Computed values

crystal; space group; case; method; remark; calculated band gap [eV]; experiment
CBrN; Pmmn; constrained to the CIN lattice; r²SCAN+D3(BJ); -; 5.56; -
Se; C2/c; at 2 GPa; HSE06+D3(BJ); -; 1.10; Se (hexagonal, P3121) at ambient pressure: band gap 1.74 eV (300 K, direct)
Ir2Rh4Al3Ga3; Pmmm; -; r²SCAN+SOC; -; 0.00; -
Sc3FeO6; R-3; -; HSE03; not the ground state; 3.23; -
Ti3GaC; Pm-3m; +1.5% (001) biaxial strain; HSEsol+SOC; -; 0.00; -
BaLaZnNbO6; P1; -; PBEsol; -; 3.19; -
SrCaAg2O4; C2/m; -; PBEsol+D3(BJ); -; 0.64; -
B-Ta2O5; C2/c; -; HSE06; -; 4.64; Ta2O5 (phase not stated): band gap 4.2 eV (300 K)